First-principles data

crystal; system; functional; greatest force pulling the WF back [eV/Å]; rise of the WF at the greatest force [Å]; angle of its flight from the normal (as the WF comes clear) [degrees]; kinetic energy of its lateral motion (as the WF comes clear) [eV]; kinetic energy of its rotation and vibration (as the WF comes clear) [eV]; kinetic energy of the slab (as the WF comes clear) [eV]
F/W(110) at a coverage of 4.7 atoms/nm²; recoil ejection of WF from the surface, WF with its shared ligands kicked outward normal to the surface, its W bonded to 10 surface W and 1 surface F atoms, its F atoms making 1 bonds to surface W, W 1.52 Å under the uppermost atom, 0.85 nm², 0 K, one run at 11.75 eV recoil; r2SCAN molecular dynamics; 4.29; 0.700; 39; 0.26; 0.28; 1.02